Calculated properties

Calculations on interstitial Ga in zinc-blende GaP [F-43m] (net spin 1 μB at charge 0 and 0 μB at charge -1) with hybrid DFT (HSE06) (remark: one charge is never the lowest (negative U); such barriers missed their lab check, and real ones can be far lower) yield a Marcus capture barrier (electron capture at charge 0) of 0.13 eV.
With DFT (r2SCAN), we obtain for Ir at an interstitial site in TiSi$_2$ [Cmcm] a Bader charge of Ir of -3.60 e, a magnetic moment of Ir of 0 μB, a relaxation volume of 26.8 Å³, a shortest Ir-Si distance of 2.22 Å and a shortest Ir-Ti distance of 2.80 Å.
With optB88-vdW//rev-vdW-DF2, we obtain for the reaction Ir(EtCp)(CO)2* → Ir(EtCp)(CO)* + CO* on Ir(111) precovered with 7.4 O per nm² (1.61 nm² cell) (remark: the same calculation in rev-vdW-DF2 missed its lab check on clean surfaces' barriers; the saddle has no imaginary mode on a rigid slab; it binds differently on the clean surface) an energy of the transition state less that on the clean surface, both relative to the gas of 1.97 eV.
With rev-vdW-DF2, we obtain for the band of the bend of NH bonded to C and two Mo (mixed with the bend of CH bonded to two C and two Mo; the highest in wavenumber of 3 such; one mode per cell) at the reacting site after the step aniline → NHPh* + H* (aniline dissociates at a bond to H) on bare molybdenum (110) substrate (simulation cell of 1.1 nm²) (remark: not checked against measurements; the product may have lower forms) an infrared intensity (per cell, field normal to the surface) of 1.4 km/mol.
Calculations on La-doped, O-deficient tetragonal Hf$_{0.5}$Zr$_{0.5}$O$_2$ (P42/nmc) with La on 12.5% of cation sites and compensating vacancies on 3.12% of O sites (coherent with the (111) plane of the polar phase at -2% biaxial strain, in its own most stable orientation, one SQS supercell (Hf$_{14}$Zr$_{14}$La$_4$O$_{62}$)) with r2SCAN+rVV10 (remark: the tetragonal cell is distorted, and is tetragonal only on average) yield a mean Bader charge of Zr of 2.69 e.
With DFT-PBEsol, we obtain for the band of the Si-H stretch of SiH bonded to three Si (2 modes per cell) at the reacting site after the step SiHCl3(g) → SiHCl2* + Cl* (at two neighbouring top atoms (bare Si and bare Si)) on H-terminated Si(111) (apart from the reaction site) (simulation cell of 1.2 nm²) (remark: not checked against measurements; the product may have lower forms; rough, from few k-points) an infrared intensity (per cell, summed over both in-plane directions) of 2.2 km/mol.
With LAK on r2SCAN geometries, we obtain for a Zn atom (bonded to 4 O; 3.00 Å from the defect) at an O vacancy with one H 2.1 Å away (charge -1; as H on metal; the missing O was bonded to 1 Ga and 2 Zn; the metals nearest to the vacant site are Ga at 1.4 Å, Zn at 1.7 Å, Zn at 1.7 Å, Zn at 2.9 Å and Ga at 3.2 Å) in amorphous gallium zinc oxide with an atomic Ga:Zn ratio of 1:5 (remark: such values missed their lab check; a learned potential made the glass; metals trap two of the electrons, and in HSE06 such forms are almost never as stable as charge +1; the sign means little, as η is near 1) a quadrupole coupling C_Q of ⁶⁷Zn of 20.3 MHz.
Calculations on the reaction Ru(EtCp)(dmpd)* → Ru(CH3C(CH)CHC(CH2)CH3)(EtCp)* + H* on Ru(10-15) precovered with 5.9 O per nm² (1.69 nm² cell, dmpd: 2,4-dimethylpentadienyl) with harmonic transition-state theory on rev-vdW-DF2 (remark: this method missed its lab check on clean surfaces' barriers; the layer rearranges into a higher form than its reference, and a lower one may exist; the search may have missed a lower arrangement of the layer; may be too fast, as any rise to the separated fragments isn't counted) yield a log10 of the forward rate constant in s⁻¹ (200 °C) of 8.8, a log10 of the forward rate constant in s⁻¹ (300 °C) of 9.6, a log10 of the forward rate constant in s⁻¹ (400 °C) of 10.2 and a log10 of the reaction probability per collision from the gas (300 °C, if the layer doesn't block it) of 0.0.
With optB86b-vdW on r2SCAN geometries, we obtain for Mg on Ti's site in TiAlN2 [I41/amd] (an ordered alloy) (remark: not checked against measurements) a solution energy (against bulk Mg and bulk Ti) of 1.03 eV.
Calculations on the aqueous oxidation of the Si-As bond of SiF3-AsH2 (a cluster model of arsenic-doped silicon) by H2O2 (3 further explicit waters, etchant at 1 mol/L, multistep oxidation) with ωB97M-V/SMD//B3LYP-D4 (remark: this method missed its lab check) yield an electronic energy of the reactant complex relative to the separated reactants of -21.3 kJ/mol, an electronic energy of the first transition state relative to the separated reactants (Si-O forms and H transfer) of -12.6 kJ/mol, an electronic energy of the intermediate relative to the separated reactants (adduct) of -23.2 kJ/mol, an electronic energy of the second transition state relative to the separated reactants (As-O forms, Si-As breaks, O-O breaks and H transfer) of 15.0 kJ/mol and an electronic energy of the product complex relative to the separated reactants of -448.0 kJ/mol.
Calculations on a pair made of an Al-for-La substitution and a Zr-for-La substitution in A-La$_2$O$_3$ (charge -1, C1 symmetry, local vibrational mode: the highest of 4 found about its light atoms, mainly a stretch of O-Al) with DFT (r2SCAN) (remark: its lab check passed, but had no case like this) yield an isotope shift of the harmonic wavenumber (¹⁸O in place of ¹⁶O at an O 1.77 Å from the defect's Al) of -20.8 cm-1.
With r2SCAN+rVV10, we obtain for initially bare Rh(111), after adsorbing 4.0 F per nm² (0.75 nm² cell) (remark: r2SCAN+rVV10's magnetism here may be an artefact; this method missed its lab check on level shifts) a work function of 5.90 eV and a change in work function from the unmodified surface of 0.66 eV.
Calculations on Sr on Hf's site next to interstitial H in HfO2 [Pca21] (charge 0, spin 1/2, about C1 symmetry) with PBEsol on HSE06 geometries (remark: this charge is never the stable one; the electron may be partly the host's own) yield a net spin on all the H atoms of 0.00 electrons, a net spin on all the Hf atoms of -0.01 electrons, a net spin on all the O atoms of 0.99 electrons and a net spin on all the Sr atoms of 0.02 electrons.
Calculations on a 6-layer stack of BN in Ab Bc Ab Bc Ca Bc stacking (stacking listed bottom to top, anions in uppercase) with optB86b-vdW (remark: not checked against measurements) yield a mean electrostatic potential at layer 2's atoms minus layer 1's (from the bottom) of 156.9 mV, a mean electrostatic potential at layer 3's atoms minus layer 2's (from the bottom) of -133.2 mV, a mean electrostatic potential at layer 4's atoms minus layer 3's (from the bottom) of 141.0 mV, a mean electrostatic potential at layer 5's atoms minus layer 4's (from the bottom) of 138.6 mV and a mean electrostatic potential at layer 6's atoms minus layer 5's (from the bottom) of -156.9 mV.
With HSE06 on r2SCAN geometries, we obtain for an O atom (bonded to 3 Ga; 3.81 Å from the defect) at interstitial H (charge +1; as a hydroxyl; nearest metals Ga at 2.3 Å, Ga at 2.4 Å, Ga at 2.7 Å, Ga at 2.9 Å and Ga at 3.0 Å) in amorphous gallium zinc oxide with an atomic Ga:Zn ratio of 5:1 (remark: such values missed their lab check; a learned potential made the glass) a quadrupole coupling C_Q of ¹⁷O of 6.76 MHz.
With r2SCAN+rVV10, we obtain for an isolated titanium adatom on the (111) surface of nickel subjected to 1.5% tensile biaxial strain (remark: this method missed its lab check on metal adatoms) an adsorption energy from the free atom (negative if bound) of -4.953 eV.
Calculations on H interstitial close to the Si(111)/Si$_3$N$_4$ interface (3.1 Å into a-Si$_3$N$_4$ from interface 2, 2 Si neighbours at q = +1, 1 Si neighbours at q = -1, E$_F$ = E$_{VBM}$(Si), vs. H$_2$ molecules) with hybrid DFT (HSE06) (remark: one site in one model; its depth differs with its charge; not checked against measurements) yield a formation energy (charge -1) of 0.26 eV.
With LAK on r2SCAN geometries, we obtain for an In atom (bonded to 6 O; 3.70 Å from the defect) at interstitial H (charge -1; as a hydroxyl; nearest metals Zn at 2.5 Å, Zn at 2.7 Å, In at 2.7 Å, In at 3.0 Å and In at 3.0 Å) in amorphous indium zinc oxide with an atomic In:Zn ratio of 2:1 (remark: such values missed their lab check, which had only other elements; a learned potential made the glass; the structure isn't a minimum in HSE06; it may ionize in a larger cell; metals trap two of the electrons, and in HSE06 such forms are almost never as stable as charge +1; includes a lasting rearrangement of the glass; the sign means little, as η is near 1) a quadrupole coupling C_Q of ¹¹⁵In of -130 MHz.
Calculations on the reaction O-H* + O-GeBr3* → (O)2GeBr2* + HBr (later ligand exchange; following O-H* + GeBr4 → O-GeBr3* + HBr; the grafted Ge is bonded to one O of the surface) on amorphous SiO2 with 4.1 OH per nm² (1.45 nm² cell) with HSE06-D3(BJ)//r2SCAN+rVV10 with a ωB97M-V cluster correction (remark: not checked against measurements; one patch of a glass that a learned potential made) yield a reaction energy (to the separated products) of 0.97 eV, a reaction energy (to the adsorbed products, before desorption) of 0.74 eV and a desorption energy of the gaseous product of 0.23 eV.
Calculations on a Zn atom (bonded to 5 O; 3.58 Å from the defect) at interstitial H (charge -1; as H on metal; nearest metals Zn at 1.6 Å, Zn at 1.6 Å, Ga at 3.0 Å, Zn at 3.5 Å and Zn at 3.6 Å) in amorphous gallium zinc oxide with an atomic Ga:Zn ratio of 1:2 with DFT (r2SCAN) (remark: not checked against measurements; a learned potential made the glass; usually not the lowest form at this charge; includes a lasting rearrangement of the glass; without the cell's charged background, about 0.2 eV higher per unit of positive charge; with the core hole its sign may differ) yield an initial-state Zn 1s binding-energy shift (relative to its element's mean in the defect-free film) of -0.67 eV and an initial-state Zn 1s binding-energy shift (relative to the same atom without the defect) of -0.15 eV.
With hybrid DFT (HSE06), we obtain for a Na-for-Ga substitution in monoclinic Ga$_2$O$_3$ (gallium site having 6 oxygen neighbours, mean distance 2.00 Å, excess of spin-up over spin-down worth 1 μB at charge +1 and 0 μB at charge 0) a mass-weighted displacement ΔQ between the charge states (+1/0) of 2.81 amu^½ Å and a largest displacement of an atom between the charge states (+1/0) of 0.21 Å.
Calculations on a Sn-for-Se substitution in paraguanajuatite (Bi$_2$Se$_3$) (6c site, 3 Bi neighbors, mean distance 2.85 Å, chemical potentials giving the lowest formation energy: Δμ(Sn) = -0.23 eV, Δμ(Se) = -0.73 eV (elemental references)) with r2SCAN+rVV10 with HSE06 band edges (remark: a lower state may be missing; not checked against measurements) yield a formation energy with Fermi level at valence band top (charge +1) of 1.04 eV.
Calculations on an O atom (bonded to 2 In and 2 Ga; 2.82 Å from the defect) at interstitial H (charge +1; as a hydroxyl; nearest metals Ga at 2.4 Å, In at 2.6 Å, Ga at 3.1 Å, Ga at 3.2 Å and In at 3.2 Å) in amorphous indium gallium oxide with an atomic In:Ga ratio of 1:2 with DFT (r2SCAN) (remark: not checked against measurements; a learned potential made the glass; includes a lasting rearrangement of the glass; without the cell's charged background, about 0.2 eV higher per unit of positive charge; with the core hole its sign may differ) yield an initial-state O 1s binding-energy shift (relative to its element's mean in the defect-free film) of -0.22 eV and an initial-state O 1s binding-energy shift (relative to the same atom without the defect) of 0.13 eV.
Calculations on the aqueous hydrolysis by water of the Hf-O bond in the hafnium silicate cluster model Hf(OSiH$_3$)$_2$(OH)-OSiH$_3$ (hydrolysis in pure H₂O, 3 explicit waters in addition to the reactants) with LC-ωPBE-D3(BJ)/SMD//B3LYP-D4 (remark: this method missed its lab check; the metal has fewer neighbors than in many solids, so may react far more easily than its film; the metal may hold too few waters; ωB97M-V's barriers on metals are below measured ones; forms with a further bridge, which can be much lower, were left out) yield a Gibbs energy barrier at 25 °C (largest rise from the reactants or any minimum reached first) of 56.2 kJ/mol and a log10 of the Eyring rate per bond in s⁻¹ (25 °C, in pure water) of 3.0.